Simulation summary

InGaAsSb [R3m], (11-20) surface, 8.6 Å film by DFT (PBEsol) -> E_vac − E_CBM 4.00 eV
AlN (aluminium nitride) [F-43m], (110) surface, 9.3 Å thin film by BLYP -> E_vac − E_CBM 2.49 eV; vs expt.: AlN (P63mc): electron affinity 1.9 eV
rutile germanium(IV) oxide (001), 4.3 Å thin film by HSE06@PBE -> E_vac − E_CBM 5.96 eV
ordered Cd0.75Hg0.25Cl1.25Br0.75 [Cm], sheet, 1L by PBE+D3(BJ) -> E_vac − E_CBM 4.69 eV
ordered Hf0.5Zr0.5O2 (100) [Pmmn], 3.6 Å thin film by DFT (PBEsol) -> E_vac − E_CBM 2.51 eV
BiSrBaCl (110) [P4/mmm], 13.2 Å thin film by DFT (PBE) -> E_vac − E_CBM 2.95 eV
ordered In0.75Al0.25P (11-20) [P3m1], 4.1 Å thin film by PBEsol+D3 -> E_vac − E_CBM 3.52 eV
BiSbTe3 [C2/m], sheet, 2 monolayers by PBE+D3(BJ) -> E_vac − E_CBM 4.35 eV
Al2SiO5 (001) [Cmcm], 4.5 Å thin film by DFT (PBE) -> E_vac − E_CBM 2.34 eV
cubic boron monophosphide (110), 9.6 Å thin film by HSE06@PBE -> E_vac − E_CBM 4.79 eV
ordered Ga0.5Al0.5N, (11-20) film, t ≈ 8 Å, outermost Ga atoms replaced with B by DFT (PBE) -> E_vac − E_CBM 3.20 eV
ZrS2 (zirconium disulphide) [P21/c], (010) surface, 6.3 Å thin film by PBE0@PBE -> E_vac − E_CBM 2.70 eV
zinc-blende GaAs [F-43m], (110) surface, 6.1 Å film by DFT (PBE) -> E_vac − E_CBM 4.66 eV; vs expt.: electron affinity 4.07 eV (single crystal, (110) face, photoelectric threshold minus gap)
CdCl2 (cadmium dichloride) [R-3m], sheet, 1L by PBEsol+D3 -> E_vac − E_CBM 3.50 eV
In3P2As (100) [I-4m2], 8.5 Å thin film by LAK -> E_vac − E_CBM 3.88 eV
cinnabar-type mercury(II) selenide (10-10), 13.5 Å thin film by DFT-LDA -> E_vac − E_CBM 4.97 eV
2H-WTe2 [P63/mmc], sheet, 1 layer by PBE+rVV10L -> E_vac − E_CBM 3.63 eV
ordered In0.5Ga0.5P (11-20) [P3m1], 8.1 Å thin film by HSE06@PBE -> E_vac − E_CBM 3.50 eV
ordered Cd0.75Zn0.25Te (010) [Cm], 6.8 Å thin film by r2SCAN meta-GGA -> E_vac − E_CBM 3.32 eV
SnTiSe4 (110) [Imma], 7.8 Å thin film by DFT (PBE) -> E_vac − E_CBM 5.40 eV
BiSbSTe2, neutral S vacancy defect (next to 2 Bi and 4 Sb) in a sheet, periodic cell with 20 atoms by optB88-vdW -> E_vac − E_CBM 4.11 eV
Ga5InAs6 (010) [Cm], 12.4 Å thin film by DFT (PBE) -> E_vac − E_CBM 4.14 eV
LiCs2Cl3 (110) [Cmcm], 8.4 Å thin film by PBE+D3 -> E_vac − E_CBM 0.91 eV
ferroelectric orthorhombic zirconium(IV) oxide (100), 7.9 Å thin film by DFT-LDA -> E_vac − E_CBM 4.15 eV; vs expt.: ZrO2 (phase not stated): electron affinity 2.4 eV